DFT results

When CaTi2SnO6 [Pmc21] is calculated with HSE06, the magnetic moment per atom is 0.00 μ_B/atom.
When TbZnSbO [P4/nmm, tetragonal] is calculated with r2SCAN, the crystallographic density Dx is 7.68 g/cc and the formation energy with respect to competing phases is 6 meV/atom.
When Y6WO12 [R-3, rhombohedral] (temperature: 300, mass of: Y, mass: 139.0) is calculated with Boltzmann equation in PET-MAD, on a structure that the potential relaxed and DFT didn't, with Y's mass set to 139, the κC/(κP + κC) at T = 300 K (MLIP-based phonon BTE, mass substitution on one element) is 14.00 %, the relative contribution of four-phonon processes to the scattering of heat-carrying modes at 300 K, from the Boltzmann transport equation with a machine-learned potential and one element's atomic mass modified is 6.0 %, the κ-weighted median phonon MFP at 300 K with mass substitution on one element (Boltzmann transport, ML force field) is 23.9 nm, the phonon BTE thermal conductivity in the a direction at 300 K from an ML potential with a modified mass for one atomic species is 3.10 W/(m K), the BTE-calculated LTC along the b axis at 300 K using a machine-learned force field with one element assigned a different mass is 3.10 W/(m K) and the MLIP-based κph parallel to c at 300 K from the Peierls–Boltzmann equation, with one element assigned a different atomic mass is 5.46 W/(m K).
When Cu5GeP [P4/mmm, tetragonal] is calculated with r2SCAN, the compression modulus is 137 GPa.
When Te2O3F2 [P-1, triclinic] is calculated with the Bethe-Salpeter equation for an X-ray absorption spectrum (on r2SCAN's bands) (remark: at one of F's 2 sites), the Bethe–Salpeter F 1s photoabsorption cross section at the lowest-energy peak is 1.88 Mb.
We ran Boltzmann equation in r2SCAN on LiHoSe2 [R-3m, rhombohedral] and found that its ⟨Γ/ω⟩ (phonon BTE, r2SCAN, 300 K) is 11.21 %.
When the (011) surface of Hf3BeN [Cmcm] is calculated with r2SCAN, the surface energy γ is 2.21 J m-2.
When Pd5AlP [P4/mmm, tetragonal] is calculated with r2SCAN, the electrical resistivity of a square nanowire 8 nm wide at 300 K (r2SCAN, with any SOC correction) is 44.5 μΩ·cm, the τ_Drude (300 K, r2SCAN, SOC-corrected where applicable) is 29.9 fs, the r2SCAN Ziman electron-phonon resistivity at 77 K, SOC-corrected where applicable is 2.62 μΩ·cm, the plasma energy ħω_p calculated with r2SCAN, including any SOC shift is 3.32 eV, the relative temperature coefficient of the electron-phonon resistivity, d(ln ρ)/dT, at 300 K is 0.361 % per K and the maximum-to-minimum directional resistivity ratio from r2SCAN with any spin-orbit coupling correction is 1.60.